Computed values

SrBi₂HfO₆ (strontium bismuth hafnium oxide) [R3] / r²SCAN / unit-cell parameter a: 6.015 Å / c lattice constant: 15.07 Å / ρ: 8.232 g/cm^3 / nearest-neighbor distance averaged over all atoms: 2.172 Å
La₃ZnIn₂ intermetallic [P4/mmm] / r²SCAN / unit-cell parameter a: 3.846 Å / c lattice constant: 11.94 Å / ρ: 6.691 g/cm^3 / nearest-neighbor distance averaged over all atoms: 3.339 Å / average distance between Zn and its 8 nearest neighbours: 3.245 Å
monoclinic Cu2SiS3 [Cc], +3.6% uniaxial strain along [001] / r²SCAN / unit-cell parameter a: 6.323 Å / b lattice parameter: 10.96 Å / c lattice constant: 6.515 Å / ρ: 3.934 g/cm^3 / nearest-neighbor distance averaged over all atoms: 2.184 Å / d_min(S–first shell): 2.101 Å [expt.: Cu2SiS3 (low-temperature form, Cc): a = 5.29, c = 10.156 Å (298 K, on the paper's own axes); unstrained Cu2SiS3 (low-temperature, Cc): density 3.63 g/cm³]
Tl₃VSe₄ (thallium vanadium selenide) [I-43m] / r²SCAN / unit-cell parameter a: 7.825 Å / ρ: 6.793 g/cm^3 / nearest-neighbor distance averaged over all atoms: 2.624 Å / d_min(V–first shell): 2.282 Å / longest V–neighbour distance in the first coordination sphere: 2.282 Å
Cd5S2Se3 [R-3m] / r²SCAN / unit-cell parameter a: 3.955 Å / c lattice constant: 48.45 Å / ρ: 6.553 g/cm^3 / nearest-neighbor distance averaged over all atoms: 2.790 Å
MgCdZn4Te6 [P3m1] / r²SCAN / unit-cell parameter a: 4.406 Å / c lattice constant: 21.75 Å / ρ: 5.283 g/cm^3 / nearest-neighbor distance averaged over all atoms: 2.673 Å
AgCu₂AsTe₄ [I-42m] / r²SCAN / unit-cell parameter a: 6.162 Å / c lattice constant: 11.81 Å / ρ: 6.077 g/cm^3 / nearest-neighbor distance averaged over all atoms: 2.593 Å
InAl₂GaBAs₅ [Cm], (001)-plane biaxial strain: +3% / HSE / unit-cell parameter a: 21.28 Å / b lattice parameter: 4.037 Å / c lattice constant: 5.456 Å / ρ: 4.595 g/cm^3 / nearest-neighbor distance averaged over all atoms: 2.354 Å / d_min(Al–first shell): 2.446 Å
In₂PbBr₂I₂ [C2/m], (100)-plane biaxial strain: +0.8% / r²SCAN / unit-cell parameter a: 16.02 Å / b lattice parameter: 4.506 Å / c lattice constant: 8.287 Å / ρ: 5.128 g/cm^3 / nearest-neighbor distance averaged over all atoms: 3.179 Å / d_min(Pb–first shell): 3.061 Å
Mg3ZnO4 [P3m1], +0.75% biaxial strain in the (0001) plane / r²SCAN / unit-cell parameter a: 3.264 Å / c lattice constant: 10.35 Å / ρ: 3.520 g/cm^3 / nearest-neighbor distance averaged over all atoms: 1.975 Å / d_min(O–first shell): 1.970 Å / longest O–neighbour distance in the first coordination sphere: 1.990 Å
ordered Si₀.₅Ge₀.₁₂₅Sn₀.₃₇₅ [R3] / r²SCAN / unit-cell parameter a: 10.17 Å / c lattice constant: 6.253 Å / ρ: 4.816 g/cm^3 / nearest-neighbor distance averaged over all atoms: 2.492 Å
MgY₄Se₇ (magnesium yttrium selenide) [Cm], uniaxial [010] strain of +3% / GGA-PBEsol / unit-cell parameter a: 12.89 Å / b lattice parameter: 4.037 Å / c lattice constant: 11.79 Å / ρ: 5.238 g/cm^3 / nearest-neighbor distance averaged over all atoms: 2.768 Å / d_min(Mg–first shell): 2.654 Å
ordered Ba₀.₇₅Ca₀.₂₅Se [P4/mmm], uniaxial [110] strain of -1.5% / r²SCAN / unit-cell parameter a: 4.582 Å / c lattice constant: 12.97 Å / ρ: 4.684 g/cm^3 / nearest-neighbor distance averaged over all atoms: 3.134 Å / d_min(Ba–first shell): 3.153 Å / longest Ba–neighbour distance in the first coordination sphere: 3.424 Å
TiSn3S3Se5 [P3m1], +1.6% uniaxial strain along [1-100] / rVV10 / unit-cell parameter a: 3.830 Å / c lattice constant: 23.81 Å / ρ: 4.960 g/cm^3 / nearest-neighbor distance averaged over all atoms: 2.641 Å / d_min(S–first shell): 2.433 Å / longest S–neighbour distance in the first coordination sphere: 2.678 Å
CdHgZn2S4 [Cm], at 4 GPa / HSE / unit-cell parameter a: 14.49 Å / b lattice parameter: 3.908 Å / c lattice constant: 6.840 Å / ρ: 5.519 g/cm^3 / nearest-neighbor distance averaged over all atoms: 2.361 Å / d_min(Hg–first shell): 2.493 Å
HfNbO4 [I-4m2], at 16 GPa / r²SCAN / unit-cell parameter a: 3.988 Å / c lattice constant: 9.167 Å / ρ: 7.641 g/cm^3 / nearest-neighbor distance averaged over all atoms: 2.006 Å / d_min(Hf–first shell): 2.010 Å / longest Hf–neighbour distance in the first coordination sphere: 2.120 Å
alpha-LiIO₃, pressure: 5 GPa / r²SCAN / unit-cell parameter a: 5.338 Å / c lattice constant: 4.818 Å / ρ: 5.079 g/cm^3 / nearest-neighbor distance averaged over all atoms: 1.855 Å / d_min(O–first shell): 1.815 Å / longest O–neighbour distance in the first coordination sphere: 2.051 Å [expt.: LiIO3 (E2_3, P63) at ambient pressure: a = 5.48, c = 5.17 Å; LiIO3 (P63) at ambient pressure: density 4.49 g/cm³]
orthorhombic LaLuO₃ / r²SCAN / unit-cell parameter a: 6.009 Å / b lattice parameter: 8.372 Å / c lattice constant: 5.818 Å / ρ: 8.213 g/cm^3 / nearest-neighbor distance averaged over all atoms: 2.238 Å / d_min(Lu–first shell): 2.198 Å
Cs₃TaO₂S₂ [Imm2], pressure: 0.5 GPa / r²SCAN / unit-cell parameter a: 6.815 Å / b lattice parameter: 10.73 Å / c lattice constant: 7.236 Å / ρ: 4.242 g/cm^3 / nearest-neighbor distance averaged over all atoms: 2.441 Å / d_min(O–first shell): 1.804 Å
TiRhAs (titanium rhodium arsenide) [F-43m] / HSE / unit-cell parameter a: 5.829 Å / ρ: 7.571 g/cm^3 / nearest-neighbor distance averaged over all atoms: 2.524 Å / average distance between Ti and its 4 nearest neighbours: 2.524 Å
Hf₂Mn₃Ir intermetallic [R-3m] / r²SCAN (remark: not the ground state) / unit-cell parameter a: 5.143 Å / c lattice constant: 12.63 Å / ρ: 12.29 g/cm^3 / nearest-neighbor distance averaged over all atoms: 2.720 Å / d_min(Mn–first shell): 2.572 Å / longest Mn–neighbour distance in the first coordination sphere: 3.025 Å
ThSiSe [I4/mmm] / GGA-PBEsol / unit-cell parameter a: 3.956 Å / c lattice constant: 17.46 Å / ρ: 8.240 g/cm^3 / nearest-neighbor distance averaged over all atoms: 2.912 Å / d_min(Si–first shell): 2.797 Å / longest Si–neighbour distance in the first coordination sphere: 3.035 Å [expt.: ThSiSe (tetragonal, P4/nmm): density 7.99 g/cm³ (X-ray density)]
CdHgSeTe [Pm], +0.8% uniaxial strain along [001] / r²SCAN / unit-cell parameter a: 6.297 Å / b lattice parameter: 4.514 Å / c lattice constant: 9.085 Å / ρ: 6.682 g/cm^3 / nearest-neighbor distance averaged over all atoms: 2.721 Å / d_min(Se–first shell): 2.678 Å
Ag₃NbS₂TeSe [Cm], (001)-plane biaxial strain: +2% / r²SCAN / unit-cell parameter a: 8.582 Å / b lattice parameter: 9.218 Å / c lattice constant: 6.118 Å / ρ: 4.722 g/cm^3 / nearest-neighbor distance averaged over all atoms: 2.478 Å / d_min(Te–first shell): 2.733 Å